| formula | space group | case | method | mean density of states in a window of roughly ±0.4 eV centred on EF [states/eV per atom] |
|---|---|---|---|---|
| NbRh | Pmma | Pt substituting for Rh (site 2 of 2), 1 in 12 | r2SCAN+rVV10 | 0.820 |
| LaRh2PtB | P2/m | substitutional Hf on the La site, 1 out of 6 | r2SCAN+SOC | 0.299 |
| NbW2MoS8 | Imm2 | - | rev-vdW-DF2 | 0.288 |
| Ca2IrNi4Sb3 | C222 | - | HSE06 hybrid DFT | 0.595 |
| Pd6Cu6InSn2 | C2/m | - | WC | 0.394 |
| Ti2CuSn | P4/mmm | neutral Ti-on-Sn antisite, 32-atom cell | SOGGA11 | 1.122 |
| cubic Laves phase NbCo2 | - | - | DFT (PBEsol) | 1.516 |
| hexagonal ZrO | P-62m | substitutional Ag on the Zr site (6-fold site), 1 out of 18 | DFT (PBEsol) | 0.251 |